hexagonal Co(10$\bar{1}$1) deposited on cubic Th$_3$P$_4$(110)
functional: r²SCAN+rVV10 with HSE06 band edges
remark: this method failed a lab check: a barrier's change between two metals on one substrate
electron barrier: -0.207 eV
hole barrier: 0.753 eV

Fm-3m Ir(100) on P4/nmm LaOCl(001)
functional: r²SCAN+rVV10
shortest distance across: 2.38 Å
interface dipole: 1.01 eV

P-3m1 Ag2F(01-11) on Fm-3m Na2Te(110)
functional: r²SCAN+rVV10
remark: this method failed a lab check: work of separation
work of separation: 0.906 J/m²

Zr6Re6AlSi5 (space group P-62m)
functional: PBEsol
density: 10.63 g/cm³
energy above competing phases: 30 meV/atom
states at Fermi level: 0.46 per eV per atom

Pna21 ZnGeN2(010) on Pmc21 InGaN2(010) [wurtzite (10-10)]
functional: r²SCAN+rVV10
work of separation: 2.09 J/m²
shortest distance across: 1.90 Å
interface dipole: 0.398 eV

cubic CaO(100)/SiC(110) (F$\bar{4}$3m) junction
functional: r²SCAN+rVV10
work of separation: 1.21 J/m²
shortest distance across: 1.69 Å
interface dipole: -2.92 eV

cubic SrO(100)/cubic AlAs(110) junction, fit 2
functional: r²SCAN+rVV10
work of separation: 0.705 J/m²
shortest distance across: 1.76 Å
interface dipole: -2.23 eV

P6422 TaSi2(10-10) on P42/mnm SnO2(100)
functional: r²SCAN+rVV10
remark: this method failed a lab check: work of separation
work of separation: 3.16 J/m²

Mo(110) on ScPO4(100) (zircon structure)
functional: r²SCAN+rVV10
remark: this method failed a lab check: a work of adhesion's change between two substrates
work of separation: 1.07 J/m²
work of adhesion (at most twice the metal's surface energy): 1.07 J/m²
contact angle: 133 degrees

hexagonal Ta$_2$AlC(0001)/hexagonal GaN(10$\bar{1}$0) junction
functional: r²SCAN+rVV10
remark: this method failed a lab check: work of separation
work of separation: 3.86 J/m²

BL TaOI$_2$
functional: r²SCAN+rVV10
work of separation: 0.251 J/m²
shear stiffness: 16.9 GPa/nm
gap between the layers' outermost nuclei: 2.86 Å

cubic Co$_2$MnSi(211)/trigonal MgBr$_2$(0001) junction, fit 2
functional: r²SCAN+rVV10
shortest distance across: 3.07 Å
interface dipole: 0.825 eV